First-principles data

The recoil ejection of OH from the surface of hydroxylated monoclinic HfO2(-111), with 2.3 terminal OH and 2.3 bridging OH per nm² (one run with OH recoiling as a unit at an initial 6.542 eV along the outward normal, bound to the surface by 1 O–Hf bond, its O starting 0.57 Å below the uppermost atom, 1.31 nm² supercell at 0 K) was studied in r2SCAN molecular dynamics, where its sphere-integrated magnetic moment on the OH fragment after 67.34 fs equals 0.38 μB.